DFT results

| formula | system | functional | remark | BE(Y 3d5/2) relative to E_vac of the surface prior to adsorption (single-line experimental calibration) [eV] |
|---|---|---|---|---|
| bare bixbyite Y2O3(111) | surface Y atom (bonded to 5 O, and to Cl of the adsorbate; 0.9 Å below the adsorbate-free surface's top heavy atom; one of 3 alike) beside reacted HCl (split into Cl (on Y) and H (on O)), coverage 0.52 per nm² | HSE06 ΔSCF on r2SCAN+rVV10 geometries | its lab check passed, but had no case like this; its calibration, in a metal, may not carry over; other products may be lower; less sure for a transition metal in a compound | 161.19 |